Computed values

Calculations on YLiGa (space group P6₃/mmc) (at p = 4 GPa) with PET-OMat-S (machine-learned potential) (remark: without LO-TO splitting) yield a highest phonon wavenumber at q = 0 (without LO–TO splitting) of 434 1/cm.
Calculations on MgTi5 (space group P-6m2) with hybrid DFT (HSE06) (remark: without LO-TO splitting) yield a highest phonon wavenumber at q = 0 (without LO–TO splitting) of 286 1/cm.